crystal	space group	system	theory	remark	enthalpy of formation [eV atom⁻¹]
ordered Mg0.5Zn0.5O	P4/mmm	-	vdW-DF-C09	-	-2.3
GaIn2Se4	P3m1	-	rVV10	doubtful: it includes the strain energy of another functional's geometry	-0.4
ordered Sb2SeS0.5Te1.5	C2/m	-	r²SCAN	doubtful: it includes the strain energy of another functional's geometry	-0.2
ordered SnSTe0.75Se0.25	P3m1	freestanding sheet, 1 layer thick	PBE+D3(BJ)	-	-0.2
HfSe6TaZr	Cm	-	PBE+D3(BJ)	-	-1.1
ordered BiSbSe1.5Te0.5S	Pm	-	PBE+D3(BJ)	-	-0.3
BNO2	Pmm2	-	PBE+D4	doubtful: it includes the strain energy of another functional's geometry	-0.7
Mo3SnTe8	Pm	freestanding sheet, 1 layer thick	MACE-MPA-0 (machine-learned potential)	doubtful: it includes the strain energy of another functional's geometry	-0.1